Calculated properties

Formula	Symmetry	Case	Method	Remark	Substitution energy E_sub [eV]
rhombohedral ScZrP2	No. 166	Ti_Zr, 1 in every 7 substituted	r²SCAN+SOC	doubtful: it includes the strain energy of another functional's geometry	0.8